Simulation summary

According to r²SCAN+rVV10//rev-vdW-DF2, the surface reaction Rh(CH₂CHCH₂)(CO)₂_ads → Rh(CH₂CHCH)(CO)₂_ads + H_ads on single-crystal Rh(100) (remark: this method puts whole depositions too far uphill) has a ΔE_r (each adsorbed species calculated separately) of -0.26 eV.
At the r²SCAN + T-matrix and Boltzmann transport level, the point defect Ce_In in rhombohedral zinc indium gallium oxide (ZnInGaO₄) in R3m, rhombohedral (ordered model, charge +1, no free-carrier scattering, 1e20 defects/cm³, 300 K, relaxation-time approximation) (remark: this method missed its lab check on dopants that give free carriers; the defect's scattering is probably a little low; the real, disordered material conducts heat much less well) shows a ν at 50% cumulative κ_L of 1.7 THz and a phonon mean-free-path threshold below which 50% of heat conduction occurs of 190 nm.
According to r²SCAN+rVV10, Mg_3 on Si(111) terminated with 1 ML CH₃, counted as one CH₃ per top Si atom (lowest heaped or upright form) has a smallest Mg-Mg separation within the cluster of 3.25 Å, a shortest distance to a surface H atom of 3.39 Å, a total Bader charge of the cluster of 0.08 e, a Σm_Hirshfeld over the cluster atoms (spin only) of 0.0 μB and an E_adh (vs. isolated cluster at its as-adsorbed geometry, positive if bound) of 0.23 eV.
At the r²SCAN with HSE06 band edges level, the point defect As_La in cubic La₂O₃ (on the 8a site with 6 O neighbours at a mean 2.45 Å) (remark: a further charge may be stable) shows a highest stable defect charge state of 2 e and a lowest stable net charge of 0.00 e.
At the RPBE//rev-vdW-DF2 level, decomposition of SiH₃CH₃* to CH₃* + SiH₃* on t-MoSi₂(112) with Si termination and a precoverage of 16.9 Si/nm² (1.24 nm² cell) (remark: the surface itself rearranges; the layer rearranges into a lower form than its reference; the layer has a lower arrangement that the search missed; counts from the reactant's rearranged layer; the top may be too high, as its layer is in a higher form than the reactant's; the reactant is unbound in this method, so this means little) shows an E_a from the adsorbed reactant of 1.53 eV.
According to HSE06, Bi on Ga's site in luzonite Ga3AlAs4 in P-43m (an ordered alloy, with the pure elements as reservoirs) (remark: not checked against measurements) has a formation energy for E_F in the middle of the band gap of 2.64 eV, a stable charge state q at midgap E_F of 1 e, an E_f(q = +2, E_F = E_VBM) of 1.42 eV, an E_f(q = +1, E_F = E_VBM) of 1.80 eV and an E_f(q = 0, E_F = E_VBM) of 2.65 eV.
At the PBEsol ΔSCF on HSE06 geometries level, a Si atom (bonded to 4 O at 1.59 to 1.70 Å; 2.7 Å from the defect's centre; 1.6 Å into the amorphous SiO2 from the interface) at an O vacancy with added 2 H (charge +4; 0.3 Å into the amorphous HfO2 from the interface) in a stack of all-amorphous HfO₂-on-SiO₂ stack (remark: atoms' shifts narrowly missed their lab check; one small model of the interface; includes a wider rearrangement of the stack; an unsure alignment; the passivant doesn't stay bonded at the defect; the frozen core made Si's shifts 12% too large in test molecules) shows a change in the same atom's Si 2p binding energy on introducing the defect of 2.14 eV, a Si 2p initial-state shift referenced to the same atom without the defect of 2.06 eV and a final-state term of ΔE_B(Si 2p) relative to the same atom in the defect-free model of 0.08 eV.
At the RPBE-D3//r²SCAN+rVV10 level, OH adsorbed on hydroxylated α-Al2O3(1-102), with 4.1 terminal OH and 4.1 bridging OH per nm² (coverage 0.82 per nm², intact) (remark: not checked against measurements; a bond of the surface opens) shows an adsorption energy E_ads (negative = exothermic) of -1.82 eV.
At the transition-state theory on RPBE with r²SCAN+rVV10's prefactor level, an adsorbed Mo monomer on compressively strained Cu(110) (3%, biaxial) (remark: not checked against measurements; the adatom is metastable, as it's lower once it enters or rearranges the surface; the adatom is partly embedded, or the surface buckles under it; the prefactor is assumed, and may be tenfold off; only a scale, as the barrier is under 3 kT) shows a surface exchange rate per path for the adatom at 25 °C of 1.8e+12 s⁻¹, a surface exchange rate per path for the adatom at 100 °C of 2.4e+12 s⁻¹, a surface exchange rate per path for the adatom at 250 °C of 3.4e+12 s⁻¹ and a surface exchange rate per path for the adatom at 400 °C of 4e+12 s⁻¹.
At the r²SCAN+rVV10 level, layered hexagonal AlN co-doped with 8.33 cat% Li and 8.33 cat% P, held flat (stress-free, one quasi-random Al40Li4P4N48 cell) (remark: not checked against measurements) shows an E − E_wz of 155.6 meV per formula unit.
According to r²SCAN on r²SCAN+rVV10 geometries, intact adsorbed TaF5 on pristine TiN (100) facet (coverage 0.86 per nm²) has a Φ (with adsorbate) of 4.07 eV.
According to optB86b-vdW, a parallel bilayer of GaS in AbbA AbbA stacking (at -4% biaxial strain, sites lettered from the bottom, anions in capitals) (remark: not checked against measurements) has a relative energy with respect to AbbA BccB stacking of 54.33 meV per unit cell and a spacing of the atomic planes bounding the van der Waals gap of 3.695 Å.
At the PBE0-D3(BJ)/SMD//B3LYP-D4 level, H₃PO₄-facilitated splitting of the B(OH)F-OSi(OH)₃ cluster (borosilicate glass model) at its B-O linkage by a water molecule in aqueous medium (3 further explicit waters, etchant at 1 mol/L, associative path) (remark: this method missed its lab check; rough, as its top isn't a saddle) shows a free energy of activation ΔG_act (25 °C, max. rise from reactants or any prior minimum, even off-path) of 48.7 kJ/mol and a log10 of the Eyring rate constant per bond (s⁻¹) at 25 °C and 1 M etchant of 4.3.
At the harmonic transition-state theory on optB88-vdW//rev-vdW-DF2 level, the reaction RuCp2* → Ru(cyclo[CCHCHCHCH])(Cp)* + H* on Ru(10-15) precovered with 8.9 NH per nm² (1.69 nm² cell) (remark: the same calculation in rev-vdW-DF2 missed its lab check on clean surfaces' barriers; any barrier to entering the layer is left out; may be too fast, as any rise to the separated fragments isn't counted) shows a log10 of the reactive uptake coefficient at 300 °C, excluding site blocking by the layer of -0.8.
At the LAK on r²SCAN geometries level, a Ga atom (bonded to 5 O; 2.91 Å from the defect) at interstitial H (charge -1; as a hydroxyl; nearest metals Zn at 2.7 Å, Ga at 2.7 Å, Ga at 2.9 Å, In at 2.9 Å and Ga at 3.2 Å) in amorphous phase of In-Ga-Zn-O with 1:3:2 cation stoichiometry (remark: such values missed their lab check; a learned potential made the glass; metals trap two of the electrons, and in HSE06 such forms are almost never as stable as charge +1) shows a NQCC C_Q for Ga-71 of 9.1 MHz.
According to PBEsol on r²SCAN geometries, bismuth diffusion by exchange with a vacancy in hexagonal C2 Si1 Ti3 in P6₃/mmc, hexagonal (on Si's site, paired with a vacancy of Si) (remark: the same calculation in r2SCAN missed its lab check) has an activation energy of diffusion at a fixed vacancy concentration of 0.71 eV.